| formula | method | volume per atom [A^3/atom] |
|---|---|---|
| Heusler Co$_2$TiSi | B3LYP | 12.1 |